Calculated properties

crystal; space group; theory; remark; barrier to splitting adsorbed H2S in RPBE [eV]; transition-state energy for splitting H2S in RPBE [eV]; energy of H2S's fragments side by side in RPBE [eV]
orthorhombic NiNbSi(210) slab; Pnma, no. 62; RPBE; on (210), S next to Nb, H to Nb and Ni; 0.31; -0.29; -1.51